Within r2SCAN with HSE06 band edges, interstitial Ag (Agᵢ) in zircon-type ZrSiO₄ (best-case growth conditions for incorporation, μ_Ag = 0 eV with the elemental standard state as zero) (remark: a lower state may be missing; not checked against measurements) is found to have an energy of formation for net charge +2 with the electron chemical potential at the VBM of 0.21 eV, an energy of formation for net charge +1 with the electron chemical potential at the VBM of 1.67 eV, an energy of formation for net charge 0 with the electron chemical potential at the VBM of 6.94 eV, an energy of formation for net charge -1 with the electron chemical potential at the VBM of 12.11 eV and a formation energy ΔEf with the Fermi level at the center of the bandgap of 4.90 eV.

Within r2SCAN with HSE06 band edges, interstitial Au (Auᵢ) in sellaite (MgF₂) (best-case growth conditions for incorporation, μ_Au = 0 eV with the elemental standard state as zero) (remark: a lower state may be missing; not checked against measurements) is found to have an energy of formation for net charge +1 with the electron chemical potential at the VBM of 1.26 eV, an energy of formation for net charge 0 with the electron chemical potential at the VBM of 7.14 eV, an energy of formation for net charge -1 with the electron chemical potential at the VBM of 12.79 eV and a formation energy ΔEf with the Fermi level at the center of the bandgap of 5.99 eV.

A substitutional Al impurity at the Zn site (Al_{Zn}) in MgZnO₂ (Pmc2₁, #26) (ordered alloy, under the most favorable growth conditions for the defect, Δμ_Al = -3.57 eV and Δμ_Zn = 0 eV relative to the elemental phases) was studied in r2SCAN with HSE06 band edges + a hydrogenic model with r2SCAN's band mass (remark: the host itself is unstable; the chemical potentials are unsure; not checked against measurements), where its energy of formation for net charge 0 with the electron chemical potential at the VBM equals 0.94 eV.

Within r2SCAN+rVV10 with HSE06 band edges, a substitutional Rh impurity at the Hf site (Rh_{Hf}) in CdI2-type HfS₂ (under the most favourable growth conditions for the dopant, Δμ_Rh = -1.17 eV and Δμ_Hf = -4.82 eV relative to the elemental phases) (remark: not checked against measurements) is found to have an energy of formation for net charge -1 with the electron chemical potential at the VBM of 1.79 eV and a formation energy ΔEf with the Fermi level at the center of the bandgap of 0.86 eV.